formula & space group & system & theory & shear modulus [GPa] & Young's modulus [GPa] \\
\hline
hexagonal Ta3IrS6 & P6322 & - & r²SCAN & 85 & 208 \\
tetragonal BeB5P3 & P-42m & - & GGA-PBE & 166 & 375 \\
triclinic InTl2Rb2 & P1 & - & r2SCAN+rVV10 & 8.2 & 21.2 \\
tetragonal AuCaAs & I41md & - & r²SCAN & 21 & 57 \\
NaCoGeO4 & P2/m & no spin & r²SCAN & 66 & 164 \\
monoclinic BeFe2Te4O12 & Cc & - & r2SCAN+U & 27.1 & 64.5 \\
tetragonal Cu2BaP4 & I4/mmm & - & GGA-PBE & 27 & 73 \\
orthorhombic Au2Ti & Immm & - & r²SCAN & 49 & 135 \\